Q: What does HSE06 give for Y3CuN2S2 (P-4m2, #115)?
A: The calculated smallest direct gap is 1.946 eV.

Task: estimate the AM05 result for ZnSnF6 (zinc hexafluorostannate) (R-3, #148) (remark: doubtful: it relaxed to a cell whose proportions differ from the given one's by over 8%).
Answer: lowest optical phonon at the zone centre (negative if imaginary) 136.1 cm⁻¹

Q: What does r2SCAN+SOC give for SnLi2GeSe2S2 (Fmm2, #42)?
A: The volume is 23.0 Å³ per atom.

Q: What does HSE06 give for ZnHg3S2Se2 (Cmm2, #35)?
A: The calculated smallest direct gap is 0.635 eV and the hole mass (harmonic mean over directions) is 0.176 m_e.

Task: estimate the PBEsol result for Ti3Mo4 intermetallic (R3m, #160).
Answer: volume 15.4 Å³ per atom

Task: estimate the AM05 result for barium cadmium oxide (BaCd2O3) (Immm, #71).
Answer: formation energy -1.58 eV per atom

Q: What does SG4 give for BaPt2In2 intermetallic (I4/mmm, #139) (external pressure of 3 GPa)?
A: The volume is 22.8 Å³ per atom.

Task: estimate the PET-OMat-S (machine-learned potential) result for ZnHg3Se3Te (Pm, #6).
Answer: shear modulus (Hill average) 15.32 GPa, Young's modulus (Hill average) 40.90 GPa, Poisson's ratio (Hill average) 0.335, longitudinal speed of sound in a polycrystal 2.960 km/s, transverse speed of sound in a polycrystal 1.475 km/s and elastic Debye temperature 157.8 K

Task: estimate the PBEsol result for Sc3MoRu4 intermetallic (P4/mmm, #123).
Answer: lowest optical phonon at the zone centre (negative if imaginary) 74.35 cm⁻¹

Task: estimate the r²SCAN result for strontium calcium ruthenium germanide (SrCaRu2Ge2) (P4mm, #99).
Answer: calculated band gap 0.00 eV

Q: What does PBEsol give for hafnium zirconium tantalum germanide (HfZrTa2Ge2) (I4mm, #107) (under uniaxial strain of -1% in the [110] direction)?
A: The density of states within about 0.2 eV of the Fermi level is 0.455 states/eV per atom, the energy relative to the unstrained cell is 1.867 meV/atom and the uniaxial stress, positive in tension is -3.490 GPa.

Task: estimate the PBEsol result for ZnNaBN2 (I-4m2, #119).
Answer: volume 14.1 Å³ per atom

Q: What does HSE06 give for scandium zirconium selenide (Sc2ZrSe4) (Cmmm, #65)?
A: The calculated band gap is 0.00 eV.

Task: estimate the PBEsol result for Be2Nb intermetallic (P6/mmm, #191).
Answer: density of states within about 0.2 eV of the Fermi level 0.373 states/eV per atom, mean Fermi velocity 4.869 10⁵ m/s, shear modulus (Hill average) 133.0 GPa, Young's modulus (Hill average) 314.4 GPa, elastic constant C11 314.6 GPa and elastic constant C12 33.87 GPa

Q: What does PET-MAD-S 1.6 (machine-learned potential) give for K3RbCs2TeS2Se3 (P1, #1)?
A: The shear modulus (Hill average) is 7.79 GPa, the Young's modulus (Hill average) is 19.91 GPa, the highest zone-centre vibration of the computed cell is 373.9 cm⁻¹, the energy of mixing from Rb3K3TeS2Se3 and Cs3K3TeS2Se3 in the R3 structure is 2.110 meV/atom, the Poisson's ratio (Hill average) is 0.278 and the longitudinal speed of sound in a polycrystal is 2.822 km/s.

Task: estimate the HSE06 result for Nb10SnPb intermetallic (C2/m, #12).
Answer: density of states within about 0.4 eV of the Fermi level 0.618 states/eV per atom

Task: estimate the r²SCAN result for ordered GaP0.6As0.4 (Imm2, #44).
Answer: hole mass (harmonic mean over directions) 0.188 m_e, shear modulus (Hill average) 53.96 GPa, Young's modulus (Hill average) 132.8 GPa, Poisson's ratio (Hill average) 0.231 and Vickers hardness (empirical estimate) 8.148 GPa

Q: What does r²SCAN give for AlInN2 (P-4m2)?
A: The shear modulus (Hill average) is 85.24 GPa, the Young's modulus (Hill average) is 219.7 GPa, the highest zone-centre vibration of the computed cell is 663.1 cm⁻¹, the energy of mixing from AlN and InN in the F-43m structure is 64.17 meV/atom, the Poisson's ratio (Hill average) is 0.289 and the longitudinal speed of sound in a polycrystal is 7.216 km/s.

Q: What does PBEsol give for lithium indium phosphide (LiInP) (P-3m1, #164) (remark: doubtful)?
A: The mean electronic relative permittivity is 10.35, the mean lattice thermal conductivity at 300 K is 7.576 W/(m K), the lattice thermal conductivity across the c axis at 300 K is 7.629 W/(m K), the lattice thermal conductivity along the c axis at 300 K is 7.468 W/(m K), the mean lattice thermal conductivity at 300 K with a single isotope of each element is 7.594 W/(m K) and the long-wavelength refractive index (mean over directions) is 3.217.

Task: estimate the SCAN0 result for CdBe2S2Se (Cmc21, #36).
Answer: calculated band gap 4.59 eV

Q: What does MACE-MPA-0 (machine-learned potential) give for TiWCoCu intermetallic (Pmmm, #47)?
A: The shear modulus (Hill average) is 52.06 GPa, the Young's modulus (Hill average) is 143.1 GPa, the Poisson's ratio (Hill average) is 0.374, the longitudinal speed of sound in a polycrystal is 4.869 km/s, the transverse speed of sound in a polycrystal is 2.185 km/s and the elastic Debye temperature is 308.3 K.

Q: What does HSE06 give for Au3Cu5 intermetallic (Cmmm, #65)?
A: The volume is 14.2 Å³ per atom.

Task: estimate the HISS result for Ta4NbTiC3 (P3m1).
Answer: volume 13.5 Å³ per atom

Q: What does N12-SX give for titanium niobium antimonide (TiNb2Sb) (Ama2, #40)?
A: The calculated band gap is 0.00 eV.

Task: estimate the r²SCAN result for Pd2In3 intermetallic (P-3m1, #164) (-0.8% equibiaxial strain in (0001)).
Answer: volume 19.8 Å³ per atom

Q: What does r²SCAN give for Sc2PC (R-3m)?
A: The formation energy is -1.01 eV per atom.

Task: estimate the PET-OMat-S (machine-learned potential) result for strontium silver nitride (Sr4Ag2N) (I4/mmm, #139).
Answer: formation energy -0.35 eV per atom

Q: What does PBEsol give for LuZr3Al8 intermetallic (P3m1, #156)?
A: The lowest optical phonon at the zone centre (negative if imaginary) is 109.9 cm⁻¹, the resistivity from phonons at 300 K (in the basal plane) is 32.68 μΩ cm, the resistivity from phonons at 300 K (along c) is 36.31 μΩ cm, the electron-phonon coupling constant λ is 0.166 and the electrons' mean free path at 300 K is 8.553 nm.

Q: What does SevenNet-l3i5 (machine-learned potential) give for Ca2RbBO3Br2 (R32, #155)?
A: The formation energy is -2.48 eV per atom.

Task: estimate the HSE06 result for barium calcium zinc silicide (BaCaZn2Si2) (P-3m1, #164) (cell parameters taken from BaCaZn2Ge2) (remark: without LO-TO splitting).
Answer: highest zone-center phonon frequency 273 cm⁻¹

Q: What does r²SCAN give for BaSb2Al2O7 (R32) (+1.2% uniaxial strain along [11-20]) (remark: without LO-TO splitting)?
A: The highest zone-center phonon frequency is 997 cm⁻¹.

Q: What does PBEsol give for MgIn2 (Cmmm) (remark: without LO-TO splitting)?
A: The highest zone-center phonon frequency is 182 cm⁻¹.